First-principles data

| compound | space group | case | theory | result |
|---|---|---|---|---|
| YScAl2N4 | R3m | - | SevenNet-l3i5 (machine-learned potential) | lowest optical phonon at the zone centre (negative if imaginary) 64.36 cm⁻¹ |
| Hf5TiRh8In2 | P2/m | +2.4% biaxial strain in the (100) plane | HISS | density of states within about 0.4 eV of the Fermi level 0.416 states/eV per atom |